DFT results

compound & symmetry & theory & magnetic moment per atom [μB per atom] \\
\hline
AgZnAl & Pnma & r2SCAN & 0.0 \\
Co2BeAl & Fm-3m & PBEsol & 0.0 \\
B6 Nb1 O12 Rb1 & R-3c, No. 167 & r2SCAN+rVV10 & 0.0 \\
C2 K2 N7 Na3 & P1, No. 1 & r2SCAN & 0.0 \\
As2 Ce1 K1 Ni2 & P-3m1, No. 164 & r2SCAN & 0.0 \\
AgInSe2 & R-3m & r2SCAN & 0.0 \\
Cu2 Li1 Pt2 & R-3m, No. 166 & r2SCAN & 0.0 \\
Ca2 N6 Si3 Zn1 & P1, No. 1 & PBE & 0.0 \\
Hg1 Sr1 Tl2 & Cmcm, No. 63 & r2SCAN & 0.0 \\
Hf1 Mn1 N2 & I41/amd, No. 141 & r2SCAN & 1.1 \\
double perovskite K2NaGaF6 & - & PBEsol & 0.0 \\
Ca1 Te2 & P4/nmm, No. 129 & r2SCAN+rVV10 & 0.0 \\